Computed values

With r²SCAN, we obtain for the point defect Sn(Ge) (next to 2 C and 2 Si) in orthorhombic Ge2Si7C in Imm2 (with 25% tin) a lattice constant a of 3.744 Å, a lattice constant b of 3.787 Å, a lattice constant c of 26.69 Å, a mean distance from the doped site to its 4 nearest neighbours of 2.414 Å and a change in volume per atom of 2.312 %.
Calculations on Te substituting for Ni (site 1 of 2) in CaNi4O8 in R-3m (1 in 8) with PBEsol yield a lattice constant a of 5.776 Å, a lattice constant c of 16.31 Å, a mean distance from the doped site to its 6 nearest neighbours of 1.947 Å and a change in volume per atom of 3.270 %.
With r²SCAN, we obtain for hexagonal Y3MnAl3Ge2 in P-62m (remark: not the ground state) a lattice constant a of 6.953 Å and a lattice constant c of 4.240 Å.
With r²SCAN, we obtain for the point defect Lu(Y) in M-YNbO4 (site fraction 1/4) a lattice constant a of 7.069 Å, a lattice constant b of 10.95 Å, a lattice constant c of 5.085 Å, a mean distance from the doped site to its 8 nearest neighbours of 2.331 Å and a change in volume per atom of -0.792 %.
Calculations on Au2SnBi in Pmmn with r²SCAN yield a lattice constant a of 4.402 Å, a lattice constant b of 5.596 Å, a lattice constant c of 7.898 Å, a density of 12.32 g/cm³, a mean distance to the nearest neighbour of 2.862 Å and a shortest distance between two atoms of 2.793 Å.
Calculations on Y2Au4ZnGa3 in P-4m2 with r²SCAN yield a lattice constant a of 4.291 Å and a lattice constant c of 10.59 Å.
With r²SCAN, we obtain for the point defect In(Si) in tetragonal Zr2Si2TeSe in P4mm (site fraction 1/8) a lattice constant a of 3.664 Å, a lattice constant c of 9.550 Å, a mean distance from the doped site to its 8 nearest neighbours of 2.794 Å and a change in volume per atom of 2.197 %.
Calculations on Sn substituting for V (site 1 of 2) in MgV2ZrO6 in R3 (1 in 8) with r²SCAN yield a lattice constant a of 5.206 Å, a lattice constant c of 13.96 Å, a mean distance from the doped site to its 6 nearest neighbours of 2.068 Å and a change in volume per atom of 1.742 %.
With r²SCAN, we obtain for the point defect Ga(Ge) in rhombohedral CuGeAsS in R3m (site fraction 1/13) a lattice constant a of 3.836 Å, a lattice constant c of 18.85 Å, a mean distance from the doped site to its 4 nearest neighbours of 2.406 Å and a change in volume per atom of -0.192 %.
Calculations on Ba substituting for Sr (site 2 of 2) in Sr3TaAl2O9 in P-3m1 (1 in 9) with r²SCAN yield a lattice constant a of 5.474 Å, a lattice constant c of 6.736 Å, a mean distance from the doped site to its 12 nearest neighbours of 2.780 Å and a change in volume per atom of 0.923 %.
Calculations on tetragonal CrPd9Ag2 in P4/mmm with PBEsol (remark: not the ground state) yield a lattice constant a of 3.894 Å and a lattice constant c of 11.64 Å.
With r²SCAN, we obtain for tetragonal Pt2CuAl in P4/mmm a lattice constant a of 3.967 Å and a lattice constant c of 3.495 Å.
With r²SCAN, we obtain for orthorhombic Y3Ru2Al9 in Immm a lattice constant a of 4.305 Å, a lattice constant b of 9.549 Å and a lattice constant c of 12.42 Å.
Calculations on trigonal Hg3S2Se in P3m1 with r²SCAN yield a lattice constant a of 4.249 Å, a lattice constant c of 10.43 Å, a density of 7.582 g/cm³, a mean distance to the nearest neighbour of 2.581 Å and a shortest distance between two atoms of 2.553 Å.
Calculations on the point defect Li(Cu) (next to 2 Al, 6 Cu and 4 Pt) in triclinic Pt4Cu5Al in P-1 (site fraction 1/15) with r²SCAN yield a lattice constant a of 4.409 Å, a lattice constant b of 5.271 Å, a lattice constant c of 6.165 Å, a mean distance from the doped site to its 12 nearest neighbours of 2.652 Å and a change in volume per atom of 0.162 %.
Experimentally, Nb3Ge (Pm-3n) has a = 5.174 Å (A15, neutron irradiated to 3.4e19 n/cm2, disordered, X-ray diffraction). With r²SCAN, we obtain for A15 Nb3Ge in Pm-3n a lattice constant a of 5.147 Å.